* rhodium iridium boride (Rh3IrB3) (R-3, no. 148): r2SCAN meta-GGA interband ε2 at 0.5 eV 81, interband ε2 at 0.75 eV 54, interband ε2 at 1 eV 35, interband ε2 at 1.25 eV 25, interband ε2 at 1.5 eV 22, interband ε2 at 2 eV 15
* Mn-Co-Ni-Ga compound MnCo2NiGa4 (R-3m, no. 166): r2SCAN meta-GGA interband ε2 at 0.5 eV 23, interband ε2 at 0.75 eV 19, interband ε2 at 1 eV 21, interband ε2 at 1.25 eV 19, interband ε2 at 1.5 eV 14, interband ε2 at 2 eV 13
* YOsB4 (Pbam): r2SCAN meta-GGA interband ε2 at 0.5 eV 33, interband ε2 at 0.75 eV 23, interband ε2 at 1 eV 18, interband ε2 at 1.25 eV 17, interband ε2 at 1.5 eV 14, interband ε2 at 2 eV 11
* silver tantalum telluride (AgTa2Te4) (Pm, no. 6): r2SCAN+rVV10 interband ε2 at 3 eV 11, interband ε2 at 5 eV 13
* Ni8PtP2 (Cm): r2SCAN meta-GGA interband ε2 at 0.5 eV 123, interband ε2 at 0.75 eV 72, interband ε2 at 1 eV 47, interband ε2 at 1.25 eV 36, interband ε2 at 1.5 eV 30, interband ε2 at 2 eV 19
* La2IrPt3Sb4 (P-4m2): r2SCAN meta-GGA interband ε2 at 0.5 eV 65, interband ε2 at 0.75 eV 47, interband ε2 at 1 eV 24, interband ε2 at 1.25 eV 18, interband ε2 at 1.5 eV 18, interband ε2 at 2 eV 15
* Ag6SnBi (Pmm2): r2SCAN meta-GGA interband ε2 at 0.5 eV 67, interband ε2 at 0.75 eV 47, interband ε2 at 1 eV 38, interband ε2 at 1.25 eV 36, interband ε2 at 1.5 eV 36, interband ε2 at 2 eV 24
* La3Ni2Cu9 (Immm): r2SCAN meta-GGA interband ε2 at 0.5 eV 85, interband ε2 at 0.75 eV 54, interband ε2 at 1 eV 42, interband ε2 at 1.25 eV 30, interband ε2 at 1.5 eV 23, interband ε2 at 2 eV 16